First-principles data

| formula | case | theory | new carbon–hydrogen bond length in the product [Å] |
|---|---|---|---|
| diamond(100)-(2×1), with one F on each dimer atom | etch step (*C)2CF2 + H(g) → (*C)CHF2 + *C• (H• breaking the C-C back bond; once the site has reacted with 1 F2), 1.01 nm² cell | r2SCAN+rVV10 | 1.07 |